First-principles data

When CsKMgSnS4 (I222) is calculated with r2SCAN+rVV10, the mixing enthalpy with respect to I-42m Cs2MgSnS4 and I-42m K2MgSnS4 is 13.19 meV per atom.